Calculated properties

| Formula | Symmetry | Case | Functional | Remark | Result |
|---|---|---|---|---|---|
| HfW2Fe9 | R-3m | neutral W vacancy, 36-atom cell, from the pure elements | r2SCAN+rVV10 | - | energy of formation 3.26 eV |
| La₃GaC | C2/m | - | PBEsol | - | average DOS within approximately ±0.4 eV of the Fermi level 0.799 states/eV per atom |
| CaLa₂Cu₂O₆ | I4/mmm | (101) facet, thickness t = 7.4 Å | r2SCAN | - | workfunction 4.26 eV |
| FrK₂H₃ | P3̄m1 | (112̄0) facet, thickness t = 8.3 Å | PBEsol | - | ionisation energy 3.20 eV |
| CoNiB | Fdd2 | (010) surface, 6.9 Å film | HSEsol | - | workfunction 5.24 eV |
| Ta₆PtSn | Pm3̄ | neutral antisite tin on the platinum sublattice (Sn_Pt), 32-site supercell, all Δμ = 0 relative to the elemental phases | PBEsol | - | energy of formation 1.01 eV |
| manganese dioxide | Pnnm | neutral interstitial fluorine atom (Fᵢ), 24-atom simulation cell | PBEsol+DMFT | - | largest screened d-shell local moment in the paramagnetic phase 2.892 μ_B; largest instantaneous d-shell moment m_inst 3.105 μ_B |
| HfTaPt2Si2 | Pmn21 | - | HSE06 | - | volume 15.4 Å³/atom |
| MAX-phase V₂GaC | - | (112̄0) facet, thickness t = 4.4 Å | HSE06 | - | workfunction 4.12 eV |
| TaRuPd₂ | P4/mmm | niobium-on-tantalum substitution (Nb_Ta), substitution level 1/8 | vdW-DF3-opt1 | - | average DOS within approximately ±0.4 eV of the Fermi level 0.673 states/eV per atom |
| ordered Ta₀.₈Nb₀.₂ | I4/m | (001) facet, thickness t = 9.8 Å | r2SCAN | - | calculated band-gap energy 0.00 eV |
| Zr₅Te₄ | I4/m | vanadium-on-zirconium substitution (12-fold site), substitution level 1/15 | PBEsol | - | average DOS within approximately ±0.4 eV of the Fermi level 0.607 states/eV per atom |
| Li₄Ca₃Si₂N₆ | C2/m | carbon-on-nitrogen substitution (C_N) (4-fold site), substitution level 1/12 | r2SCAN | - | energy of substitution 3.40 eV |
| andalusite (Al₂SiO₅) | - | tellurium-on-silicon substitution (Te_Si), substitution level 1/4 | r2SCAN+D4 | - | energy of substitution 8.26 eV |
| L10 NbIr | - | gallium-on-niobium substitution (Ga_Nb), substitution level 1/16 | r2SCAN+rVV10 | - | average DOS within approximately ±0.4 eV of the Fermi level 0.756 states/eV per atom |
| ScZrRuIn | P4mm | niobium-on-scandium substitution (Nb_Sc), substitution level 1/8 | r2SCAN | - | unit cell dimension a 3.217 Å; unit-cell edge length c 7.521 Å; mean dopant-site bond length (CN = 13) 3.019 Å; change in average atomic volume -0.164 % |
| V₂IrCo₂ | P4/mbm | - | PET-OMat-S (machine-learned potential) | - | elastic stiffness constant C44 93.92 GPa; highest phonon frequency at q = 0 for the cell used in the calculation 325.9 cm-1; νH 0.332; polycrystalline longitudinal sound velocity 5.632 km/s; vt (polycrystal) 2.828 km/s; θD from the mean sound velocity 408.9 K |
| WRh₄Pt₄ | I4/mmm | - | PBEsol | - | average DOS within approximately ±0.2 eV of the Fermi level 0.943 states/eV per atom |
| Ba₂HgPSb | P1̄ | neutral interstitial oxygen atom (Oᵢ), 30-site supercell, all Δμ = 0 relative to the elemental phases | LDA | doubtful: it includes the strain energy of another functional's geometry | energy of formation -3.29 eV |
| NbRuAl₂ | P4/mmm | - | PBEsol | - | elastic stiffness constant C33 245.8 GPa; elastic stiffness constant C44 122.2 GPa; νH 0.266 |
| W₆S₈Te₃Se | Cm | - | rev-vdW-DF2 | - | formation energy per atom -0.64 eV/atom |
| ScRhNiZn | F4̄3m | - | r2SCAN | - | unit cell dimension a 6.089 Å |
| bismuth oxytelluride | I4/mmm | gallium-on-bismuth substitution (Ga_Bi), substitution level 1/10 | r2SCAN | - | energy of substitution -0.07 eV |
| Ti3Co8Al | Pmmm | - | PBEsol | - | spin polarization around the Fermi energy -10.37 %; highest spin moment of any atom 0.312 μ_B |